First-principles data

trigonal In<sub>3</sub>Ga<sub>2</sub>AlP<sub>6</sub> (P3m1, No. 156) by DFT (PBE) => calculated band gap 0.47 eV
Sc2AlN3 (C2/m), C2/m order with 44% unlike pairs by PET-OMAD-S+D3(BJ) (machine-learned potential) => formation energy -1.91 eV/atom